DFT results

r²SCAN+SOC run on CaSn4Se5 (Immm) finished: magnitude of the valence-band spin splitting = 0.00 meV, valence-band spin-splitting strength αv = 0.00 eV Å, energy separation of the spin-split conduction bands = 0.00 meV, coefficient α of the linear-in-k spin splitting in the conduction band = 0.00 eV Å